Simulation summary

compound; space group; system; theory; remark; result
L12 Pd3Sn; Pm-3m; r2SCAN structure; HSE06; -; ρ₀λ figure of merit in the constant-mean-free-path approximation 36.4 ×10⁻¹⁶ Ω m²
Ba1 Ge3 Mg4; P4/mmm; r2SCAN structure; LAK; its Fermi surface is small, so slight doping could change this greatly; "(ρ₀λ)_a, constant mean free path 349 ×10⁻¹⁶ Ω m²; (ρ₀λ)_c, constant mean free path 529 ×10⁻¹⁶ Ω m²; ρλ product (constant mean free path, from the direction-averaged conductivity) 393 ×10⁻¹⁶ Ω m²"
Hf3 P2; Pnma; r2SCAN structure, axes b < c < a; PBEsol; -; "(ρ₀λ)_a, constant mean free path 28.3 ×10⁻¹⁶ Ω m²; ρλ along the b axis at constant λ 29.8 ×10⁻¹⁶ Ω m²; (ρ₀λ)_c, constant mean free path 24.3 ×10⁻¹⁶ Ω m²; ρλ product (constant mean free path, from the direction-averaged conductivity) 27.3 ×10⁻¹⁶ Ω m²"
Pt1 Si1 Sr1; P213; r2SCAN structure; HSE06; -; ρ₀λ figure of merit in the constant-mean-free-path approximation 41.4 ×10⁻¹⁶ Ω m²
Mo1 N1 Ta1; P4/nmm; r2SCAN structure; r²SCAN + spin-orbit coupling; the lattice has imaginary phonons at 295 K in one or more functionals; "(ρ₀λ)_a, constant mean free path 9.66 ×10⁻¹⁶ Ω m²; (ρ₀λ)_c, constant mean free path 94.0 ×10⁻¹⁶ Ω m²; ρλ product (constant mean free path, from the direction-averaged conductivity) 13.8 ×10⁻¹⁶ Ω m²"
LuNi4As2; P42/mnm; r2SCAN structure; HSE06; -; "(ρ₀λ)_a, constant mean free path 16.9 ×10⁻¹⁶ Ω m²; (ρ₀λ)_c, constant mean free path 14.1 ×10⁻¹⁶ Ω m²; ρλ product (constant mean free path, from the direction-averaged conductivity) 15.8 ×10⁻¹⁶ Ω m²"
α-ThSi2-type LaSi2; I41/amd; r2SCAN structure; HSE06; -; "(ρ₀λ)_a, constant mean free path 13.8 ×10⁻¹⁶ Ω m²; (ρ₀λ)_c, constant mean free path 17.0 ×10⁻¹⁶ Ω m²; ρλ product (constant mean free path, from the direction-averaged conductivity) 14.7 ×10⁻¹⁶ Ω m²"
divanadium carbide; Pbcn; r2SCAN structure, axes a < c < b; r2SCAN; -; "(ρ₀λ)_a, constant mean free path 17.4 ×10⁻¹⁶ Ω m²; ρλ along the b axis at constant λ 27.2 ×10⁻¹⁶ Ω m²; (ρ₀λ)_c, constant mean free path 17.0 ×10⁻¹⁶ Ω m²; ρλ product (constant mean free path, from the direction-averaged conductivity) 19.6 ×10⁻¹⁶ Ω m²"
Ge3 Li1 Sr2; Fddd; r2SCAN structure, axes a < b < c; r2SCAN; its Fermi surface is small, so slight doping could change this greatly; "(ρ₀λ)_a, constant mean free path 211 ×10⁻¹⁶ Ω m²; ρλ along the b axis at constant λ 112 ×10⁻¹⁶ Ω m²; (ρ₀λ)_c, constant mean free path 251 ×10⁻¹⁶ Ω m²; ρλ product (constant mean free path, from the direction-averaged conductivity) 170 ×10⁻¹⁶ Ω m²"
B1 Rh2; Pnma; r2SCAN structure, axes b < a < c; LAK; -; "(ρ₀λ)_a, constant mean free path 11.5 ×10⁻¹⁶ Ω m²; ρλ along the b axis at constant λ 10.3 ×10⁻¹⁶ Ω m²; (ρ₀λ)_c, constant mean free path 16.6 ×10⁻¹⁶ Ω m²; ρλ product (constant mean free path, from the direction-averaged conductivity) 12.3 ×10⁻¹⁶ Ω m²"
As2 Ba1 Cu6; P4/mmm; r2SCAN structure; r²SCAN + spin-orbit coupling; -; "(ρ₀λ)_a, constant mean free path 15.0 ×10⁻¹⁶ Ω m²; (ρ₀λ)_c, constant mean free path 25.1 ×10⁻¹⁶ Ω m²; ρλ product (constant mean free path, from the direction-averaged conductivity) 17.4 ×10⁻¹⁶ Ω m²"
Ni9 Ti2 Zr1; R-3m; r2SCAN structure; r²SCAN + spin-orbit coupling; -; "(ρ₀λ)_a, constant mean free path 64.0 ×10⁻¹⁶ Ω m²; (ρ₀λ)_c, constant mean free path 30.8 ×10⁻¹⁶ Ω m²; ρλ product (constant mean free path, from the direction-averaged conductivity) 47.1 ×10⁻¹⁶ Ω m²"
pentaniobium trisilicide; I4/mcm; r2SCAN structure; HSE06; -; "(ρ₀λ)_a, constant mean free path 18.1 ×10⁻¹⁶ Ω m²; (ρ₀λ)_c, constant mean free path 16.8 ×10⁻¹⁶ Ω m²; ρλ product (constant mean free path, from the direction-averaged conductivity) 17.6 ×10⁻¹⁶ Ω m²"
cubic nickel diarsenide; -; r2SCAN structure; LAK; -; ρ₀λ figure of merit in the constant-mean-free-path approximation 50.1 ×10⁻¹⁶ Ω m²
Pt1 Sb1 Se1; P213; r2SCAN structure; HSE06; -; ρ₀λ figure of merit in the constant-mean-free-path approximation 22.5 ×10⁻¹⁶ Ω m²
Bi3 Cu1 Zr5; P63/mcm; r2SCAN structure; LAK; -; "(ρ₀λ)_a, constant mean free path 39.7 ×10⁻¹⁶ Ω m²; (ρ₀λ)_c, constant mean free path 13.7 ×10⁻¹⁶ Ω m²; ρλ product (constant mean free path, from the direction-averaged conductivity) 24.3 ×10⁻¹⁶ Ω m²"
Ca1 Ge2 Ru2; I4/mmm; r2SCAN structure; PBEsol; -; "(ρ₀λ)_a, constant mean free path 18.0 ×10⁻¹⁶ Ω m²; (ρ₀λ)_c, constant mean free path 39.0 ×10⁻¹⁶ Ω m²; ρλ product (constant mean free path, from the direction-averaged conductivity) 22.0 ×10⁻¹⁶ Ω m²"
LuNi4B; P6/mmm; -; r²SCAN + spin-orbit coupling; not checked against measurements; "(ρ₀λ)_a, constant mean free path 22.8 ×10⁻¹⁶ Ω m²; (ρ₀λ)_c, constant mean free path 8.94 ×10⁻¹⁶ Ω m²; ρλ averaged over directions at constant λ 15.0 ×10⁻¹⁶ Ω m²"
Ir1 Si1 Zr1; Pnma; r2SCAN structure, axes b < a < c; LAK; -; "(ρ₀λ)_a, constant mean free path 26.0 ×10⁻¹⁶ Ω m²; ρλ along the b axis at constant λ 17.2 ×10⁻¹⁶ Ω m²; (ρ₀λ)_c, constant mean free path 15.5 ×10⁻¹⁶ Ω m²; ρλ product (constant mean free path, from the direction-averaged conductivity) 18.6 ×10⁻¹⁶ Ω m²"
Al2 C1 Mo3; P4132; r2SCAN structure; HSE06; -; ρ₀λ figure of merit in the constant-mean-free-path approximation 23.3 ×10⁻¹⁶ Ω m²
Ru2B3; P63/mmc; r2SCAN structure; r2SCAN; -; "(ρ₀λ)_a, constant mean free path 13.1 ×10⁻¹⁶ Ω m²; (ρ₀λ)_c, constant mean free path 19.5 ×10⁻¹⁶ Ω m²; ρλ product (constant mean free path, from the direction-averaged conductivity) 14.7 ×10⁻¹⁶ Ω m²"
Ga4 Nb5; P63/mcm; r2SCAN structure; HSE06; -; "(ρ₀λ)_a, constant mean free path 29.7 ×10⁻¹⁶ Ω m²; (ρ₀λ)_c, constant mean free path 24.1 ×10⁻¹⁶ Ω m²; ρλ product (constant mean free path, from the direction-averaged conductivity) 27.6 ×10⁻¹⁶ Ω m²"
Cu2Sb; P4/nmm; -; r²SCAN + spin-orbit coupling; not checked against measurements; "(ρ₀λ)_a, constant mean free path 11.0 ×10⁻¹⁶ Ω m²; (ρ₀λ)_c, constant mean free path 15.0 ×10⁻¹⁶ Ω m²; ρλ averaged over directions at constant λ 12.0 ×10⁻¹⁶ Ω m²"
Sn2 Y1; Cmcm; r2SCAN structure, axes c < a < b; LAK; -; "(ρ₀λ)_a, constant mean free path 17.8 ×10⁻¹⁶ Ω m²; ρλ along the b axis at constant λ 21.5 ×10⁻¹⁶ Ω m²; (ρ₀λ)_c, constant mean free path 12.5 ×10⁻¹⁶ Ω m²; ρλ product (constant mean free path, from the direction-averaged conductivity) 16.4 ×10⁻¹⁶ Ω m²"